Computed values

[LDA] Ti4CSb2P (P-3m1, No. 164): DOS within ~0.2 eV of E_F = 0.640 states/eV per atom
[r²SCAN] Zr2TiHfN4 (I4/mmm, No. 139): DOS within ~0.2 eV of E_F = 0.352 states/eV per atom
[SCAN+rVV10] Mg2TiRh4In (P4/mmm, No. 123) (remark: doubtful: the average over energy may be far from the value at the Fermi level itself, and can even change the other way): DOS within ~0.2 eV of E_F = 0.215 states/eV per atom
[r²SCAN] TiTaCu (P4/nmm, No. 129), at the lattice parameters of TiWCu: DOS within ~0.2 eV of E_F = 0.856 states/eV per atom, Drude ħω_p (rms average over x, y and z) = 5.518 eV, ħω_p,ab = 6.277 eV, bare c-axis plasma frequency ω_p,c = 3.543 eV, bulk resistivity × MFP, directional mean = 7.483 10⁻¹⁶ Ω m², resistivity–mean free path product in the basal plane = 5.767 10⁻¹⁶ Ω m²
[HSE06] BaCdIn3 (I-4m2), +2% uniaxial strain along [100], other dimensions held: DOS within ~0.2 eV of E_F = 0.292 states/eV per atom, strain energy = 2.538 meV atom⁻¹, applied uniaxial stress (σ > 0 for tension) = 1.317 GPa
[PBEsol] Ni2In3 (P-3m1): DOS within ~0.2 eV of E_F = 0.333 states/eV per atom, Drude ħω_p (rms average over x, y and z) = 5.203 eV, ħω_p,ab = 5.563 eV, bare c-axis plasma frequency ω_p,c = 4.395 eV, bulk resistivity × MFP, directional mean = 13.97 10⁻¹⁶ Ω m², resistivity–mean free path product in the basal plane = 12.44 10⁻¹⁶ Ω m²
[r²SCAN] BaSrF2 (R-3m, No. 166): DOS within ~0.2 eV of E_F = 0.246 states/eV per atom, average Fermi velocity = 2.707 10⁵ m/s
[r²SCAN+D3(BJ)-ATM] TaPt3Zn2 (P4/mmm, No. 123): DOS within ~0.2 eV of E_F = 0.341 states/eV per atom